First-principles data

SiO₂ on (110)-oriented Si, Si atom (bonded to 1 H at 1.48 Å, 1 O at 1.77 Å and 2 Si at 2.29 to 2.30 Å; bonded to the added H; 1.0 Å into the Si from the interface) at interstitial H (charge +1; 0.1 Å into the amorphous SiO2 from the interface) in a stack
functional: r2SCAN ΔSCF on HSE06 geometries
remark: atoms' shifts narrowly missed their lab check; one small model of the interface; the frozen core made Si's shifts 12% too large in test molecules
ΔEB(Si 2p) relative to the same atom in the defect-free system: 0.94 eV

SiO₂ on the polar planes of SiC (4H polytype), Si atom (bonded to 3 C at 1.82 to 1.83 Å; 2.1 Å from the defect's centre; 6.1 Å into the 4H-SiC from the interface at the C face (000-1) of 4H-SiC) at a C vacancy (charge +2; 6.4 Å into the 4H-SiC from the interface at the Si face (0001) of 4H-SiC) in a stack
functional: HSE06 ΔSCF
remark: atoms' shifts narrowly missed their lab check; one small model of the interface; the frozen core made Si's shifts 12% too large in test molecules
ΔEB(Si 2p) relative to the same atom in the defect-free system: 1.20 eV